Calculated properties

bare Si(001)-2×1 in a supercell containing four dimers, reaction PH3(g) → PH2* + H* (dissociative adsorption) at the two atoms of one dimer (bare Si and bare Si), 1.18 nm² cell
functional: transition-state theory on rev-vdW-DF2//r²SCAN+rVV10
remark: r2SCAN+rVV10 missed its lab check on barriers
log10(k/s⁻¹) from the adsorbed state at 1000 °C: 10.2

HCl on fluorinated monoclinic HfO₂(1̄11) with 18.3 F/nm², coverage 0.76 per nm², intact
functional: r²SCAN+rVV10
remark: the surface is metastable, as it has a lower form; a bond of the surface opens
slab deformation energy: 0.28 eV
adsorbate distortion energy: 0.01 eV
E_int between the deformed adsorbate and surface: -0.69 eV
E_ads,nl (nonlocal dispersion part of the adsorption energy): -0.17 eV
ΔZPVE upon adsorption: 0.06 eV
highest harmonic wavenumber of the adsorbate: 2673 cm^-1

wurtzite aluminum nitride, N-site B (B_N), charge +4, B relaxed off the site, like an interstitial beside a vacancy, no free-carrier scattering, 1e20 defects/cm³, averaged over directions
functional: r²SCAN + T-matrix and Boltzmann transport
remark: this method missed its lab check on dopants that give free carriers; the defect's scattering is probably a little low
lattice thermal conductivity κ_L at 300 K for a boundary mean free path of 20 nm: 21.7 W/m·K
lattice thermal conductivity κ_L at 300 K for a boundary mean free path of 100 nm: 37.5 W/m·K
lattice thermal conductivity κ_L at 300 K for a boundary mean free path of 1000 nm: 61.1 W/m·K

stepwise complex formation reaction [AuCl(H₂O)₃]²⁺ + Cl⁻ ⇌ [AuCl₂(H₂O)₂]⁺ + H₂O in aqueous medium
functional: PBE0-D3(BJ)/SMD//B3LYP-D4 with no outer waters
remark: the same calculation in ωB97M-V/SMD missed its lab check; the method's mean absolute error on like measurements is 8.8 log units
log₁₀ K_bind (25 °C): 26.5

clean (110) surface of RuAl, O atom (in C4O4W; bonded to C; one of 2 alike) of reacted W(CO)6 (split into C4O4W (on Al and Ru) and 2 × CO (on Ru)), coverage 1.00 per nm²
functional: r²SCAN+rVV10
remark: other products may be lower
length of the O–C bond: 1.14 Å
vertical position with respect to the top non-H surface atom prior to adsorption: 5.1 Å

CuHfSi (Pnma, #62), r2SCAN structure, axes b < a < c
functional: HSE06 hybrid DFT
ballistic-limit conductance per cross-sectional area, current crossing the (001) plane: 0.332 ×10¹⁵ S/m²
ballistic-limit conductance per cross-sectional area, current crossing the (100) plane: 0.466 ×10¹⁵ S/m²
ballistic-limit conductance per cross-sectional area, current crossing the (010) plane: 0.370 ×10¹⁵ S/m²
ballistic-limit conductance per cross-sectional area, current crossing the (110) plane: 0.389 ×10¹⁵ S/m²
ballistic-limit conductance per cross-sectional area, current crossing the (101) plane: 0.432 ×10¹⁵ S/m²
ballistic-limit conductance per cross-sectional area, current crossing the (011) plane: 0.364 ×10¹⁵ S/m²

W (110), bare, reaction [C5H14NSi]* + HfCp(OMe)3 → OMe* + [C5H14NSi]Hf(C5H5)(OMe)2* (HfCp(OMe)3 = (cyclopentadienyl)trimethoxohafnium) at a full inhibitor layer of (dimethylamino)trimethylsilane (bound by SiMe3(NMe2) → SiC5H14N* + ½ H2; 2.0 per nm²), 1.48 nm² cell
functional: r²SCAN+rVV10
remark: not checked against measurements
apparent activation energy relative to the separated reactants: 1.69 eV
E_TS − E_IS, with the adsorbed state as initial state (IS): 2.39 eV
ΔE_r for forming the adsorbed products from the non-interacting reactants: 0.66 eV

gas-phase reaction SnMe(NH2)3 → Sn(NH2)3 + Me
functional: ωB97M-V//PBE0-D3(BJ)
DH_298 (bond dissociation enthalpy): 275.1 kJ/mol
ΔG_rxn at 298 K and 1 bar: 231 kJ/mol
ΔG_rxn at 500 K and 1 bar: 200 kJ/mol
ΔG_rxn at 700 K and 1 bar: 168 kJ/mol

Sn monovacancy in a free-standing SnO monolayer
functional: r²SCAN+rVV10
remark: not checked against measurements
E_f^0 referenced to α-tin: 3.00 eV
ΔE_f, neutral charge state, Sn-rich conditions: 3.00 eV
ΔE_f, neutral charge state, O-rich conditions: 0.37 eV

In-Ga-Zn oxide (amorphous, 2:1:2 metal atomic ratio), Zn atom (bonded to 4 O; 4.00 Å from the defect) at an O vacancy holding one H (charge +1; as H on metal; the missing O was bonded to 1 In, 1 Ga and 1 Zn; nearest metals Ga at 1.8 Å, Zn at 1.9 Å, In at 2.2 Å, In at 3.5 Å and Ga at 3.5 Å)
functional: LAK on r²SCAN geometries
remark: such values missed their lab check; a learned potential made the glass
⁶⁷Zn NMR quadrupolar coupling parameter C_Q: 30.8 MHz

fcc Cu(001) / Ni-terminated CsCl-type NiAl(001) junction, listed from the bottom up, matched at 5:4 surface cells, strained by up to 0.7%, each crystal's close-packed rows turned from the last one's by 27°
functional: r2SCAN meta-GGA
remark: an idealized interface
interface plane spacing, Cu (lower) / NiAl (upper): 1.95 Å
smallest Cu–Al spacing between the lower Cu and the upper NiAl: 3.08 Å
smallest Cu–Ni spacing between the lower Cu and the upper NiAl: 2.30 Å

isolated Sb atom on pristine Pnma-NiSi(010) (b < a, c), including any reaction with the surface
functional: r²SCAN+rVV10
remark: this method missed its lab check; may include a change of the surface itself; it reacts with the surface, and a lower structure may well be missing; the thin slab distorts; the surface is metastable, as it has a lower form
adsorption energy relative to the isolated gas-phase atom (positive = exothermic): 3.83 eV

adsorbate-free GaN(101̄0), reaction SiMe3(NMe2) → SiMe3* + NMe2* (dissociative adsorption), 0.99 nm² cell
functional: HSE06-D3(BJ)//r²SCAN+rVV10
remark: r2SCAN+rVV10 missed its lab check on barriers
surface reaction barrier from the adsorbed reactant, E_act: 0.41 eV
TS energy vs. separated reactants: -1.44 eV
reverse reaction barrier: 1.00 eV

a-HfO₂ and a-SiO₂ between two TiN(001) electrodes (+1.7 O/nm²), added O atom (bonded to 6 Ti at 2.14 to 2.23 Å; 4.2 Å into the electrode from the electrode's outer plane against the amorphous HfO2) at O on N's site (4.2 Å into the electrode from the electrode's outer plane against the amorphous HfO2) in a stack
functional: r²SCAN ΔSCF
remark: atoms' shifts narrowly missed their lab check; one small model of the interface
O 1s CEBE (zero at E_F, scale calibrated to one measured line): 531.53 eV

β-Si₃N₄ (0001) with surface densities of 6.0 nm⁻² for NH₂ and 6.0 nm⁻² for NH, surface N atom (bonded to 2 Si, and to Si of the adsorbate; 1.4 Å below the adsorbate-free surface's top heavy atom) beside the adsorbed product of the step N-H* + N-Si(SiCl3)Cl2* → (N)2Si(SiCl3)Cl* + HCl (earlier: Si2Cl6 binds at N-H and loses Cl as HCl; SiCl3 = trichlorosilyl), coverage 0.67 per nm²
functional: r²SCAN on r²SCAN+rVV10 geometries
remark: the product may have lower forms
ground-state Bader charge of N: -2.30 e
Q_Bader of N (final state, incl. core-hole charge): -1.72 e

reaction Ru(C6H6)(chd)(g) + 1/2 O2(g) → Ru(s) + 2 C6H6(g) + H2O(g), chd: 1,3-cyclohexadiene
functional: ωB97M(2) with measured sublimation enthalpies
remark: the same calculation in ωB97M-V missed its lab check
ΔH(298 K) of reaction: -2.94 eV

Al(CH3)Cp adsorbed on Al/Ni-terminated NiAl(110)
functional: rev-vdW-DF2
minimum adsorbate–surface Al–Ni distance: 2.43 Å
nearest-neighbor distance from adsorbate Al to surface Al: 2.85 Å
length of the longest Al-C bond within the adsorbed species: 2.54 Å
maximum C-C bond length within the adsorbate: 1.45 Å

zircon-type hafnium silicate, Si vacancy (V_Si), net spin 1 μB at charge -3 and 0 μB at charge -4, in a metastable form at charge -4
functional: HSE06 hybrid DFT
remark: one charge is never the lowest (negative U)
mass-weighted lattice relaxation ΔQ between the -3 and -4 charge states: 4.64 amu^½ Å
maximum atomic displacement between charge states -3 and -4: 0.28 Å

the gas-phase ion-pair formation e⁻ + TiCl3(OSiH3) → TiCl3⁻ + SiH3O⁺ (rearranged) + e⁻
functional: ωB97M-V//ωB97X-D3(BJ)
remark: not checked against measurements; unsure, as CCSD(T) disagrees
thermochemical threshold E_th(0 K): 8.45 eV

α-cristobalite SiO₂(101) surface with 4.9 single silanol groups per nm², band of the Si-I stretch of I bonded to Si (mixed with the skeletal bend at SiH2 bonded to I and O; one mode per cell) at the reacting site before the step O-SiH2I* + H2O → O-SiH2(OH)* + HI (earlier: SiH2I2 binds at O-H and loses I as HI), 1.6 nm² cell
functional: r²SCAN+rVV10
bond length averaged over the stretching bonds: 2.470 Å
Cartesian interatomic force constant along the bond: 8.1 eV/Å²

amorphous InGaZnO₄ surface bearing 6.9 OH groups per nm², reaction [C4H9S]* + HfCl4 → Cl* + [C4H9S]HfCl3 at a full inhibitor layer of butanethiol (bound by BuSH + OH* → C4H9S* + H2O; 5.2 per nm²), less one molecule per cell,, 1.16 nm² cell, gas at 10 Pa
functional: transition-state theory on optB88-vdW//r²SCAN+rVV10
remark: not checked against measurements; from a constrained structure, not a true saddle; in the adsorbed product the ligand only bridges to the surface; one patch of a glass that a learned potential made; the products lie above the transition state; the slab has a lower form; the top may be a constrained point on the way into the layer; with estimated vibrations
lg(r_net / s⁻¹) per site, competing pathways excluded, T = 150 °C: -2.8
lg(r_net / s⁻¹) per site, competing pathways excluded, T = 250 °C: -1.0
lg(r_net / s⁻¹) per site, competing pathways excluded, T = 350 °C: 0.1

gaseous SiMe2(NH2)2, name: diaminodimethylsilane
functional: CCSD(T)//ωB97X-D3(BJ)
remark: not checked against measurements
vertical ionisation energy (VIE): 9.35 eV
AIE: 8.60 eV

tetragonal rutile tin dioxide, interstitial As (Asᵢ) diffusion, path: the lowest for long-range travel, charge +3
functional: r2SCAN meta-GGA
remark: depends on the cell's size; a rival form or path lies close; not checked against measurements
migration barrier at a hydrostatic volumetric strain of -1.5%: 1.612 eV
migration barrier at a hydrostatic volumetric strain of +1.5%: 1.655 eV
migration energy at -2% biaxial strain in the (001) plane: 1.128 eV
migration energy at +2% biaxial strain in the (001) plane: 2.124 eV
lowest migration barrier over all orientations with uniaxial stress along [100] giving -1% strain: 1.647 eV
lowest migration barrier over all orientations with uniaxial stress along [100] giving +1% strain: 1.742 eV

the reaction N2H4* + Cl* → NH2NH* + HCl* on Rh(111)
functional: rev-vdW-DF2
nitrogen-hydrogen distance in the activated complex (bond being broken): 1.63 Å
H-Cl separation at the saddle point for the nascent bond: 1.40 Å
absolute value of the transition-state imaginary frequency, frozen slab: 183 cm^-1
net adsorbate charge at the transition state from Bader analysis: -0.27 e
zero-point energy correction to the forward activation energy: -0.16 eV